Calculated properties

| Formula | System | Theory | Remark | Result |
|---|---|---|---|---|
| CCCHCC* dissociation into CHCC* and C2* on the Al-terminated θ-CuAl2(001) surface | - | optB88-vdW//rev-vdW-DF2 | not checked against measurements; the surface itself rearranges | reaction energy with each species adsorbed separately -0.15 eV |
| a free-standing (001) film of 6 cation layers cut from antipolar orthorhombic (Pbca) HfO2 | indexed on a 10.0 × 5.2 × 5.0 Å cell, at +1.5% biaxial strain, bare | r²SCAN+rVV10 | not checked against measurements | effective coordination number (ECoN) of cation layer 1, counted from the surface (average of the two surfaces) 4.9; effective coordination number (ECoN) of cation layer 2, counted from the surface (average of the two surfaces) 6.7; effective coordination number (ECoN) of cation layer 3, counted from the surface (average of the two surfaces) 6.9 |
| 5L MoS2 (AbA BcB AbA CaC AbA) | site order: bottom to top, uppercase = anion | DFT-LDA | not checked against measurements; the LDA lacks long-range dispersion | binding energy per interface between layers 12.59 meV/Å^2 |
| a single Cu adatom on bare GaAs(110) | - | transition-state theory on rev-vdW-DF2 with r²SCAN+rVV10's prefactor | the same calculation in r2SCAN+rVV10 missed its lab check on barriers; the adatom is metastable, as it's lower once it enters or rearranges the surface | k_hop,2 per path, second-easiest direction (T = 25 °C) 0.019 s⁻¹; k_hop,2 per path, second-easiest direction (T = 100 °C) 12 s⁻¹; k_hop,2 per path, second-easiest direction (T = 250 °C) 18000 s⁻¹; k_hop,2 per path, second-easiest direction (T = 400 °C) 1e+06 s⁻¹ |
| ionizing electron–molecule collision e + Rh(NH2) → NH2 + Rh⁺ + 2e in the gas phase | - | PBE0-D3(BJ)//ωB97X-D3(BJ) | not checked against measurements; an atom's spin-orbit lowering may be too small | thermochemical threshold Eth(0 K) 10.03 eV |
| clean Ru(0001) surface | reaction [C5H6O2]H* + Hf(MeCp)2Me(OMe) → [C5H6O2]Hf(MeCp)2(OMe)* + CH4 (Hf(MeCp)2Me(OMe) = methoxo(methyl)bis(methylcyclopentadienyl)hafnium) at a full inhibitor layer of acetylacetone (enol) (bound by Hacac → C5H7O2* + ½ H2; 2.5 per nm²), less one molecule per cell,, at a gas pressure of 10 Pa, in a 1.57 nm² simulation cell | transition-state theory on rev-vdW-DF2//r²SCAN+rVV10 | not checked against measurements; with estimated vibrations | log10 of the site-normalised net rate (s⁻¹) at 150 °C, parallel reactions not considered -8.7; log10 of the site-normalised net rate (s⁻¹) at 250 °C, parallel reactions not considered -7.9; log10 of the site-normalised net rate (s⁻¹) at 350 °C, parallel reactions not considered -7.4 |
| gaseous Mo(CO)4(OH2) | name: aquatetracarbonylmolybdenum | ωB97X-D3(BJ) | - | shortest center-to-ligand Mo-C distance 1.917 angstrom; longest Mo–C distance from the central atom to a ligand 2.040 angstrom; Mo–O distance (center to ligand) 2.297 angstrom; smallest angle between two Mo–C bonds at the same Mo atom 86 degrees; widest C–Mo–C angle 170 degrees; smallest angle subtended at molybdenum by its carbon and oxygen neighbours 94 degrees |
| the gas-phase dissociation TiCl2(NH2)2 → TiCl(NH2)2 + Cl | - | PBE0-D3(BJ)//ωB97X-D3(BJ) | not checked against measurements | D_0 4.19 eV |
| (0001)-oriented wurtzite AlN between shorted (001)-oriented iridium electrodes | single-domain film of 8 cation layers, sharp interfaces, fcc Ir electrodes strained to the film lattice, layer 1 at the interface P points away from | r²SCAN+rVV10 | not checked against measurements | avg. cation Bader charge, cation plane no. 1 2.39 e; avg. cation Bader charge, cation plane no. 2 2.39 e; avg. cation Bader charge, cation plane no. 3 2.39 e; avg. cation Bader charge, cation plane no. 4 2.40 e; avg. cation Bader charge, cation plane no. 5 2.40 e; avg. cation Bader charge, cation plane no. 6 2.40 e |
| decomposition of surface-bound AlI3 to surface-bound AlI2 and iodine adatom on Cu(111) | - | rev-vdW-DF2 | this method puts whole depositions too far uphill | reaction energy with each species adsorbed separately 0.03 eV |
| gaseous W(OMe)3⁻ | triplet, anion of: trimethoxotungsten | r²SCAN-D4//ωB97X-D3(BJ) | - | ΔE(triplet → singlet) excluding zero-point energy 0.43 eV |
| oxygen vacancy in TiN(001)/m-HfO2(010)/TiN(001) stack with 7.5 extra O atoms per nm² | 2.1 Å from the terminating plane of the electrode at interface 2, local bonding 2 Hf + 1 Ti, density per area 9.4×10¹³ cm⁻² | DFT (PBEsol) | one site in one model; includes a wider rearrangement of the stack; only its sign was checked against measurements | shift in electron barrier height (positive if the EWF increases) -0.10 eV |